Computed values

## KCuCl2 (C2/m)
r2SCAN+rVV10 results
volume: 26.7 Å³/atom

## CuFeO5As (C2/c, monoclinic)
a study of an altermagnet's splitting in HSE06 (with r2SCAN+rVV10's k-mesh correction) results
mean altermagnetic splitting in HSE06: 0.083 eV

## POCl5 (P2_1/m, monoclinic)
r2SCAN+D4 results
volume: 25.5 Å³/atom

## LuOCl (P-3m1)
r2SCAN+rVV10 results
density: 6.93 g/cm³
energy above competing phases: -106 meV/atom
cohesive energy: 6.37 eV/atom

## uranium iron phosphide (U2FeP2) (P6_3/mmc, hexagonal)
r²SCAN results
density: 10.30 g/cm³
energy above competing phases: 134 meV/atom
cohesive energy: 5.42 eV/atom
states at Fermi level: 1.00 per eV per atom

## francium thallium lutetium chloride (Fr2TlLuCl6) (Fm-3m, cubic)
HSEsol results
net moment: 0.00 μB/atom

## PdIF (Pc, monoclinic)
rev-vdW-DF2 results
net moment: 0.00 μB/atom

## cubic magnesium fluorozirconate
HSE results
theoretical least direct gap: 9.15 eV